First-principles data

When rhombohedral MgScGaO4 (#160) is calculated with r2SCAN meta-GGA, the lattice constant a is 3.305 Å and the lattice constant c is 25.05 Å.